Crystal & Case & Method & Theoretical band gap [eV] \\
\hline
FePt8 & thin film exposing the (100) face, about 8 Å thick ({110} on the underlying cubic axes), with Pd for the outermost Pt & PBEsol & 0.0 \\